[transition-state theory on r2SCAN+rVV10] bare TiN(100), reaction RuO4 → RuO3* + O* at a full inhibitor layer of 2,2,6,6-tetramethyl-3,5-heptanedione (enol) (bound by Hthd → C11H19O2* + ½ H2; 1.7 per nm²), 1.78 nm² cell, gas at 10 Pa (remark: not checked against measurements; from a constrained structure, not a true saddle; its electronic state is in doubt; no saddle was found; other bonds change too; with estimated vibrations): log10 of the net rate per site in s⁻¹, ignoring competing reactions (150 °C) = 4.3, log10 of the net rate per site in s⁻¹, ignoring competing reactions (250 °C) = 4.3, log10 of the net rate per site in s⁻¹, ignoring competing reactions (350 °C) = 4.2
[transition-state theory on rev-vdW-DF2//r2SCAN+rVV10] bare (110) face of tungsten, reaction MoCp2H2 → MoH(C5H5)2* + H* (MoCp2H2 = bis(cyclopentadienyl)dihydridomolybdenum) at a full inhibitor layer of aniline (bound by aniline → C6H6N* + ½ H2; 2.7 per nm²), less one molecule per cell,, supercell area 1.48 nm², p_gas = 10 Pa (remark: not checked against measurements; assumes that the H is carried off; from a constrained structure, not a true saddle; other bonds change too; with estimated vibrations): log10 of the net rate per site in s⁻¹, ignoring competing reactions (150 °C) = 4.2, log10 of the net rate per site in s⁻¹, ignoring competing reactions (250 °C) = 4.2, log10 of the net rate per site in s⁻¹, ignoring competing reactions (350 °C) = 4.1
[transition-state theory on optB88-vdW//r2SCAN+rVV10] bare (111) face of copper, reaction [C6H6N]* + Si2Cl6 → Cl* + [C6H6N]Si(SiCl3)Cl2 at a full inhibitor layer of aniline (bound by aniline → C6H6N* + ½ H2; 5.4 per nm²), supercell area 1.48 nm², p_gas = 10 Pa (remark: not checked against measurements; a higher saddle may lie on the way; a surface atom is drawn up, over an unknown barrier; an inhibitor lifts off the surface, over an unknown barrier; an unconfirmed saddle; with estimated vibrations): log10 of the net rate per site in s⁻¹, ignoring competing reactions (250 °C) = -10.1, log10 of the net rate per site in s⁻¹, ignoring competing reactions (400 °C) = -7.9, log10 of the net rate per site in s⁻¹, ignoring competing reactions (550 °C) = -6.4
[transition-state theory on r2SCAN+rVV10] OH-terminated amorphous HfO2 (6.7 OH nm⁻²), reaction C6H6O3P* + H* → PhPO3H2 at a full inhibitor layer of phenylphosphonic acid (bound by PhPO3H2 + OH* → PC6H5O3* + H* + H2O; 3.3 per nm²), 1.19 nm² periodic slab model (remark: this method missed its lab check on layers' densities and losses; no saddle was found; one patch of a glass that a learned potential made; the loss may only thin the layer; with estimated vibrations): log10 of the net rate per site in s⁻¹, ignoring competing reactions (150 °C) = -32.2, log10 of the net rate per site in s⁻¹, ignoring competing reactions (250 °C) = -22.6, log10 of the net rate per site in s⁻¹, ignoring competing reactions (350 °C) = -16.1, log10 of the net rate per site in s⁻¹, ignoring competing reactions (450 °C) = -11.4
[transition-state theory on rev-vdW-DF2//r2SCAN+rVV10] amorphous SiO2 with 4.1 Si-CH3 groups/nm², reaction Hf(NEtMe)4 → Hf(NEtMe)3* + NEtMe* (opening one of the surface's Si-O bonds; Hf(NEtMe)4 = tetrakis(ethylmethylamido)hafnium), supercell area 1.45 nm², p_gas = 10 Pa (remark: this method missed its lab check on sticking probabilities; a lower path may exist; may include the release of crowding strain; one patch of a glass that a learned potential made; the saddle covers only part of the step; the slab may have a lower form): log10 of the net rate per site in s⁻¹, ignoring competing reactions (150 °C) = -21.0, log10 of the net rate per site in s⁻¹, ignoring competing reactions (250 °C) = -18.5, log10 of the net rate per site in s⁻¹, ignoring competing reactions (350 °C) = -16.9, log10 of the net rate per site in s⁻¹, ignoring competing reactions (450 °C) = -15.9
[transition-state theory on r2SCAN+rVV10] bare (0001) face of ruthenium, reaction Ru(tmm)(CO)3 → Ru(tmm)(CO)2* + CO* (Ru(tmm)(CO)3 = tricarbonyl(trimethylenemethane)ruthenium) at a full inhibitor layer of diethyl disulfide (bound by Et2S2 → 2 C2H5S*; 2.5 per nm²), supercell area 1.57 nm², p_gas = 10 Pa (remark: not checked against measurements; from a constrained structure, not a true saddle; the inhibitors move aside, over an unknown barrier; the product can fall back, so it assumes a further step that takes 1 s; the top may be a constrained point on the way into the layer; with estimated vibrations): log10 of the net rate per site in s⁻¹, ignoring competing reactions (150 °C) = -6.2, log10 of the net rate per site in s⁻¹, ignoring competing reactions (250 °C) = -5.2, log10 of the net rate per site in s⁻¹, ignoring competing reactions (350 °C) = -5.4